Simulation summary

Compound & Space group & System & Theory & Remark & Result \\
\hline
SiSeS & P2_1/c & - & r2SCAN+rVV10 and r2SCAN & - & average LO phonon energy 53 meV \\
TiCoBi & F-43m & - & r²SCAN & signs depend on the cell's orientation & e14 coefficient -1.72 C/m² \\
barium orthothiophosphate & P-3m1 & electron transport & HSE06 + SOC & - & thermopower at 300 K for a doping level of 1e+18 cm⁻³ -406 uV/K; thermopower at 300 K for a doping level of 1e+19 cm⁻³ -218 uV/K; thermopower at 300 K for a doping level of 1e+20 cm⁻³ -90 uV/K; thermopower at 300 K for a doping level of 1e+21 cm⁻³ -20 uV/K \\
CrPSe2S2 & C2/m & - & r2SCAN+rVV10 & - & F_vib including zero-point energy at 50 K 44 meV/atom; F_vib including zero-point energy at 100 K 41 meV/atom; F_vib including zero-point energy at 200 K 26 meV/atom; F_vib including zero-point energy at 298 K 1 meV/atom; F_vib including zero-point energy at 600 K -114 meV/atom; F_vib including zero-point energy at 1000 K -326 meV/atom \\
silicon disulfide & Pna2_1 & at 600 K & r²SCAN & - & phonon thermal conductivity 3.3 W/mK; k_L (no isotope scattering) 3.3 W/mK; κ_lat (grain size 100 nm) 2.5 W/mK; lattice contribution to the thermal diffusivity 1.8 mm²/s; C_V per unit volume 1.77 MJ/(m³ K); mode-heat-capacity-weighted average anharmonic linewidth as a percentage of frequency 2.1 \\
AgHgF4 & I4/mcm & - & r²SCAN & - & rms vibrational amplitude of silver along a single axis at T = 0 K 0.040 Å; rms vibrational amplitude of mercury along a single axis at T = 0 K 0.034 Å; rms vibrational amplitude of fluorine along a single axis at T = 0 K 0.068 Å \\
SrCaMgP2 & Cmc2_1 & - & r2SCAN+rVV10 and r2SCAN & - & C44 33.9 GPa; C55 43.3 GPa; C66 47.4 GPa \\
double perovskite Ca2MnReO6 & P2_1/c & - & r2SCAN+U & - & minimum Re–O interatomic distance 1.88 Å; minimum Mn–O interatomic distance 2.11 Å; minimum Ca–O interatomic distance 2.31 Å \\
LiSr3SbO6 & R-3c & - & r²SCAN & - & mean on-site force constant Φ_ii of Li 33 N/m; mean on-site force constant Φ_ii of Sr 130 N/m; mean on-site force constant Φ_ii of Sb 617 N/m; mean on-site force constant Φ_ii of O 167 N/m \\
MnP-type PdSi & Pnma & - & r²SCAN & - & palladium phonon band centre 139 cm⁻¹; silicon phonon band centre 277 cm⁻¹ \\
BaSr3Zr4O12 & Pm & - & r²SCAN & - & effective e_33 along the optimum direction 0.37 C/m²; longitudinal piezoelectric d constant maximised over direction 2.0 pC/N; highest piezoelectric d constant for shear deformation 3.9 pC/N; unsigned hydrostatic piezo coefficient d_h 0.4 pC/N; effective g_33 along the optimum direction 5.8 mV m/N; maximum thickness-mode electromechanical coupling coefficient k_t² 0.1 % \\
TeSe2 & R-3m & - & HSE06 + SOC & - & intrinsic σ/τ at 300 K 0.015 ×10¹⁸ per Ω m s; intrinsic σ/τ at 600 K 0.49 ×10¹⁸ per Ω m s; intrinsic σ/τ at 900 K 1.9 ×10¹⁸ per Ω m s \\